DD-RSH-CAM predicts that vanadium on the germanium site in tetragonal GeO$_2$ has a distance from the V atom to its nearest neighbour, O (charge +1) of 1.83 Å, a displacement of the V atom from the lattice site (charge +1) of 0.00 Å, a distance from the V atom to its nearest neighbour, O (charge 0) of 1.90 Å, a displacement of the V atom from the lattice site (charge 0) of 0.00 Å, a distance from the V atom to its nearest neighbour, O (charge -1) of 1.98 Å and a displacement of the V atom from the lattice site (charge -1) of 0.00 Å.

PBEsol on rescaled r²SCAN geometries gives a free-standing 1.3 nm thick (110) film of Al3Sc [Pm-3m] (9 atomic layers, both faces Al-terminated, with 4.2 O atoms/nm² adsorbed in an ordered layer on the top face, 300 K, current along [1-10]) (remark: not checked against measurements) a ballistic conductance per width (Fermi level shifted by -0.2 eV) of 5.10 G₀/nm, a ballistic conductance per width (Fermi level shifted by -0.1 eV) of 6.13 G₀/nm, a ballistic conductance per width (Fermi level shifted by +0.1 eV) of 5.18 G₀/nm and a ballistic conductance per width (Fermi level shifted by +0.2 eV) of 4.89 G₀/nm.

r2SCAN meta-GGA gives an O atom (bonded to 2 In and 2 Zn; 3.91 Å from the defect) at interstitial H (charge +1; as a hydroxyl; nearest metals Zn at 2.4 Å, In at 2.5 Å, Zn at 2.7 Å, In at 2.8 Å and Ga at 2.8 Å) in amorphous In-Ga-Zn oxide (In:Ga:Zn = 3:1:2) (remark: not checked against measurements; a learned potential made the glass; without the cell's charged background, about 0.2 eV higher per unit of positive charge; with the core hole its sign may differ) an initial-state O 1s binding-energy shift (relative to its element's mean in the defect-free film) of 0.48 eV and an initial-state O 1s binding-energy shift (relative to the same atom without the defect) of 0.08 eV.

r2SCAN meta-GGA predicts that an O atom (bonded to 2 Ga and 1 Zn; to 3 Ga and 1 Zn without the defect; 3.06 Å from the defect) at an O vacancy (charge +2; the missing O was bonded to 2 Ga and 1 Zn; nearest metals Ga at 2.1 Å, Zn at 2.1 Å, Ga at 2.5 Å, Zn at 2.8 Å and Ga at 3.1 Å) in amorphous Ga-Zn oxide (Ga:Zn = 2:1) (remark: such values missed their lab check; a learned potential made the glass; includes a lasting rearrangement of the glass) has a quadrupole coupling C_Q of ¹⁷O of 4.16 MHz and a field-gradient asymmetry η of 0.56.

HSE06 on r²SCAN geometries predicts that an In atom (bonded to 6 O; 3.61 Å from the defect) at an O vacancy (charge +2; the missing O was bonded to 3 Ga; nearest metals Ga at 1.6 Å, Ga at 2.3 Å, Ga at 3.0 Å, Ga at 3.2 Å and Ga at 3.3 Å) in amorphous oxide with a metal composition of In:Ga:Zn = 1:4:1 (remark: such values missed their lab check, which had only other elements; a learned potential made the glass; includes a lasting rearrangement of the glass; the sign means little, as η is near 1) has a quadrupole coupling C_Q of ¹¹⁵In of -121 MHz.

B2GP-PLYP-D3(BJ)//ωB97X-D3(BJ) gives the gas-phase dissociation Fe(C6H6)(C4H6) → Fe(C6H6) + 1,3-C4H6 (ligand: butadiene) (remark: not checked against measurements; the double hybrid and the other functionals disagree) a bond dissociation energy at 0 K of 3.83 eV.

rev-vdW-DF2 predicts that Mo(N(CH$_3$)$_2$)4* → Mo(N(CH$_3$)$_2$)3* + N(CH$_3$)$_2$* on Zn-precovered Mo(110) (14.3 Zn nm⁻²) (1.75 nm² surface supercell) (remark: this method missed its lab check on clean surfaces' barriers; DFT didn't follow the whole path) has an activation barrier from the adsorbed reactant of 0.94 eV and an energy of the transition state relative to the gas-phase reactant of -0.03 eV.

DFT-LDA gives antipolar orthorhombic (Pbca) Hf$_{0.5}$Zr$_{0.5}$O$_2$ co-doped with 9.38 cat.% Al and 9.38 cat.% V (unstressed, disorder represented by a single Hf$_{13}$Zr$_{13}$Al$_3$V$_3$O$_{64}$ quasirandom cell) (remark: not checked against measurements) a shortest edge of the pseudocubic cell of 4.915 Å, a middle edge of the pseudocubic cell of 4.993 Å and a longest edge of the pseudocubic cell of 5.136 Å.

HSE06 hybrid DFT gives wurtzite ZnS with Ca on 41.7% of the cation sites (stress-free, one quasi-random Zn28Ca20S48 cell) (remark: not checked against measurements) a static permittivity perpendicular to c (at fixed strain) of 8.95, a static permittivity along c (at fixed strain) of 11.21, an optical permittivity perpendicular to c of 4.38 and an optical permittivity along c of 4.52.

RPBE//r²SCAN+rVV10 predicts that the reaction 1/2 S2(g) → S(surface) on initially clean Ru(10-10) after adsorption of 8.7 S atoms per nm² (surface unit cell of 0.92 nm²) (remark: r2SCAN+rVV10 missed its lab check; r2SCAN+rVV10's magnetism here may be an artefact) has a mean reaction energy (from zero up to this coverage) of -2.69 eV and a mean reaction energy (from 6.5 per nm² up to this coverage) of -2.37 eV.

PBEsol ΔSCF on r²SCAN+rVV10 geometries gives a surface Ir atom (bonded to 9 Ir, and to Hf of the adsorbate; level with the adsorbate-free surface's top heavy atom; one of 2 alike) beside intact adsorbed Hf(NEtMe)4 on clean Ir(111) (surface coverage 0.63 nm⁻²) (remark: its lab check passed, but had no case like this) a core-level Ir 4f7/2 binding energy (from the Fermi level, calibrated to one measured line) of 60.26 eV and a core-level Ir 4f7/2 binding-energy shift (relative to the substrate's own line) of -0.54 eV.

ωB97M-V//ωB97X-D3(BJ) gives the gas-phase dissociation LaH(NMe2)2⁺ → La(NMe2)2⁺ + H (remark: not checked against measurements) a dissociation energy at 0 K of 0.66 eV.

HSE06 hybrid DFT gives N_O near the a-HfO$_2$/a-InGa$_3$Zn$_2$O$_8$ interface (3-coordinated site (all Hf) in amorphous HfO$_2$, 1.1 Å away from interface 1) (remark: one site in one model; includes a wider rearrangement of the stack; not converged with the cell's size; this method missed its lab check) a transition level above valence band of amorphous HfO2 (+4/-1) of 1.96 eV and a transition level below conduction band of amorphous HfO2 (+4/-1) of 3.60 eV.

rev-vdW-DF2 predicts that the band of the O-H stretch of weakly hydrogen-bonded OH bonded to Si (the higher in wavenumber of 2 such; 2 modes per cell) at the reacting site before the step O-H* + Mo(NtBu)2(NMe2)2 → O-Mo(NtBu)2(NMe2)* + HNMe2 on (101) surface of α-cristobalite SiO$_2$ with 4.9 Q³ silanols/nm² (1.6 nm² supercell) (remark: not checked against measurements) has an infrared intensity (per cell, field normal to the surface) of 5.0 km/mol.

r²SCAN+rVV10 gives a surface Pt atom (bonded to 9 Pt, and to C of the adsorbate; 0.2 Å above the adsorbate-free surface's top heavy atom; one of 2 alike) beside the adsorbed product of the step ZnEt* → Zn* + Et* (earlier: ZnEt2 dissociates at its bond to Et) on bare Pt(111) (coverage 0.94 per nm²) (remark: the program warned about the relaxation's electronic state; the product may have lower forms) a shortest bond length Pt-Pt of 2.76 Å, a longest bond length Pt-Pt of 2.94 Å and a bond length Pt-C (to the adsorbate) of 2.07 Å.

r2SCAN meta-GGA gives an O atom (neighbours Ga at 1.86 Å (which has 4 O), Ga at 1.89 Å (3 O), Ga at 2.15 Å (5 O); 3.18 Å from the defect) at an O vacancy holding one H (charge -1; as H on metal; the missing O was bonded to 3 Ga and 1 Zn; nearest metals Ga at 1.6 Å, Ga at 1.7 Å, Ga at 2.3 Å, Zn at 2.6 Å and Ga at 3.4 Å) in amorphous gallium-zinc oxide (5:1 Ga:Zn) (remark: such values missed their lab check; a learned potential made the glass; metals trap two of the electrons) a quadrupole coupling C_Q of ¹⁷O of 4.10 MHz and a field-gradient asymmetry η of 0.84.

rev-vdW-DF2 gives the surface reaction PF(ads) → F(ads) + P(ads) on Al/Ru-terminated RuAl(110) (remark: this method missed its lab check) an activation barrier from the adsorbed reactant of 0.06 eV.

r²SCAN+rVV10 gives a surface P atom (bonded to 3 In, and to Si of the adsorbate; 0.4 Å below the adsorbate-free surface's top heavy atom) beside reacted SiCl4 (split into Cl3Si (on P) and Cl (on In)) on clean InP(110) slab (surface coverage 0.68 nm⁻²) (remark: other products may be lower) a shortest bond length P-In of 2.57 Å, a longest bond length P-In of 2.68 Å and a bond length P-Si (to the adsorbate) of 2.20 Å.

optB86b-vdW predicts that a PtSe$_2$-supported PtSSe layer (S-Pt-Se upward) in AbC BaC registry (anion positions in capital letters, lowest plane first, strained to remove the lattice mismatch) (remark: not checked against measurements) has a valence band maximum relative to the vacuum above of -4.981 eV and a conduction band minimum relative to the vacuum above of -4.429 eV.

r²SCAN molecular dynamics predicts that one impact of a neutral 75 eV Ar atom on fluorinated monoclinic HfO2(-111), with 18.3 F per nm² (incident along the normal, aimed at a point 0.1 Å from the middle of the widest gap between the top atoms, on a line that passes 1.73 Å from F 1.0 Å above the top and 1.85 Å from F 0.3 Å above the top, slab at 0 K, depths below the host's highest atom, negative above it) (remark: one trajectory, not a mean) has a depth of the projectile (at 25.5 fs) of -0.89 Å, a depth of the projectile (at 36.9 fs) of -1.76 Å, a depth of the projectile (at 44.3 fs) of -2.39 Å, a depth of the projectile (at 51.9 fs) of -3.04 Å and a depth of the projectile (at 65.8 fs) of -4.23 Å.

PBE0-D3(BJ) on r²SCAN+rVV10 geometries gives one H2 molecule in amorphous GeSe (at one cell's bottleneck, in a ring of 9 Ge and 4 Se atoms, centred 1.89 Å from the nearest atom of the undisturbed glass, closest contact H to Ge 2.56 Å) (remark: not checked against measurements; a learned potential made the glass; a lower path may be missing) a barrier to permeation (highest point of the easiest path through the glass, relative to the free gas) of 0.66 eV and a barrier to diffusion (highest point of the easiest path through the glass, relative to the lowest site) of 0.70 eV.

HSE06 hybrid DFT predicts that a W$_{Zr}$ center in monoclinic ZrO$_2$ [P2$_1$/c, monoclinic] (charge +1, spin 1/2, about C1 symmetry, nucleus: Zr with 7 O at 2.05 to 2.27 Å, 3.44 Å from the atom with the most spin) (remark: hardly checked against measurements for such a metal; the isotropic part lacks core polarization) has an axial ⁹¹Zr hyperfine coupling b (A∥ = a + 2b) of -1.17 MHz.

DFT (PBEsol) predicts that random substitution of tungsten by tin in W [Im-3m, cubic] (concentration of 6.0 per 100 host sites) has a density of states at the Fermi level of 0.41 states/(eV atom).

ωB97X-D3(BJ) predicts that the gas-phase ligand exchange ZrF4 + BCl3 → ZrClF3 + BCl2F has a transition-state entropy at 298 K and 1 bar (relative to the separated reactants, singlet path, step 2 of 2) of -155.9 J/(mol K) and a zero-point contribution to the transition-state enthalpy (relative to the separated reactants, singlet path, step 2 of 2) of 2.8 kJ/mol.

harmonic transition-state theory on optB88-vdW//rev-vdW-DF2 gives dissociation of adsorbed CH$_2$CCHC(CH$_2$)O into CH$_2$C(O)CHCCH* and H* on Al-terminated NiAl(100) (remark: the same calculation in rev-vdW-DF2 missed its lab check on barriers) a log10 of the forward rate constant in s⁻¹ (200 °C) of 7.7, a log10 of the forward rate constant in s⁻¹ (300 °C) of 8.6, a log10 of the forward rate constant in s⁻¹ (400 °C) of 9.2 and a log10 of the backward rate constant in s⁻¹ (300 °C, per site at unit coverages) of 4.2.

r2SCAN meta-GGA predicts that Al$_2$O$_3$/Al$_{0.25}$Ga$_{0.75}$N(0001) interface with a nearby nitrogen vacancy (Ga-face Al$_{0.25}$Ga$_{0.75}$N(0001)/Al$_2$O$_3$, interface no. 1, 4.0 Å on the Al$_{0.25}$Ga$_{0.75}$N side) (remark: one site in one model; one charge is only metastable; the same calculation in HSE06 missed its lab check) has a transition level above valence band of Al0.25Ga0.75N (0/-1) of 3.00 eV.

HSE06 hybrid DFT predicts that a nearest-neighbor Be$_{Si}$–B$_{Si}$ pair in 4H-SiC (most stable configuration of each charge state) (remark: the pair may not be bound; not checked against measurements) has a change in formation energy at a hydrostatic volume change of -1.5% (charge -2, Fermi level at the valence band top) of -136 meV, a change in formation energy at a hydrostatic volume change of +1.5% (charge -2, Fermi level at the valence band top) of 124 meV, a change in formation energy at -2% biaxial strain in the (001) plane (charge -2, Fermi level at the valence band top) of -546 meV, a change in formation energy at +2% biaxial strain in the (001) plane (charge -2, Fermi level at the valence band top) of 61 meV, a change in formation energy at -1% strain under uniaxial stress along [100] in the most favourable orientation (charge -2, Fermi level at the valence band top) of -214 meV and a change in formation energy at +1% strain under uniaxial stress along [100] in the most favourable orientation (charge -2, Fermi level at the valence band top) of -30 meV.

r2SCAN meta-GGA predicts that a nearest-neighbor S$_{N}$–P$_{N}$ pair in wurtzite GaN [P6$_3$mc, hexagonal] (charge +1, C1 symmetry, local vibrational mode: the 2nd highest of 3, in a phonon gap) has a share of the mode's kinetic energy (on the defect's P) of 0.74, a share of the mode's kinetic energy (on a Ga 2.20 Å from the defect's P) of 0.13, a share of the mode's kinetic energy (on a Ga 2.21 Å from the defect's P) of 0.08 and an angle of the motion from the c axis (for the defect's P) of 42 degrees.

HSE06 ΔSCF on r²SCAN+rVV10 geometries gives a Cl atom (bonded to 2 Zn of the surface) of reacted ZrCl4 (split into Cl3F2Zr (with F2 from the slab, on O and Zn) and Cl (on Zn)) on fluorinated ZnO(10-10) surface of wurtzite, 11.9 F per nm² (surface coverage 0.75 nm⁻²) (remark: not checked against measurements; the surface is metastable, as it has a lower form; other products may be lower) a core-level Cl 2p3/2 binding-energy shift (relative to Cl bonded to Zr in gaseous ZrCl4) of -0.17 eV.

rev-vdW-DF2 predicts that an ordered monolayer of the alcohol C10H5F17O (R-OH → RO* + ½ H2, R = 1H,1H,2H,2H-perfluorodecyl) on clean Ta(110) (grafting density 3.72 molecules/nm², 2 per simulation cell) has a number of gauche bonds in the tails of 0 per cell, a mean number of bonds to the surface of 3 per molecule and a mean bond length from the molecule's O to the surface's Ta of 2.23 Å.

r²SCAN on HSE06 geometries predicts that a nearest-neighbor V$_{Mg}$–Ti$_{Mg}$ pair in periclase (MgO) (charge -2, spin 1, about C2v symmetry, nucleus: O with 6 Mg at 2.10 to 2.12 Å, 4.76 Å from the atom with the most spin, mean of 4 alike) has a quadrupole coupling eQVzz/h of ¹⁷O of 0.08 MHz and a net spin on the atom (in its Voronoi cell) of 0.001 electrons.

ωB97X-D3(BJ) predicts that the gas-phase ligand exchange W((CH3)3CN)2(N(CH3)2)2 + BH3 → WH((CH3)3CN)2(N(CH3)2) + BH2N(CH3)2 has a W-H distance (new bond in the first product) of 1.73 Å, a W-H Mayer bond order (new bond in the first product) of 0.99, a Hirshfeld charge on the W in the first product of 0.55 e, a B-N distance (new bond in the second product) of 1.39 Å, a B-N Mayer bond order (new bond in the second product) of 1.45 and a Hirshfeld charge on the B in the second product of 0.10 e.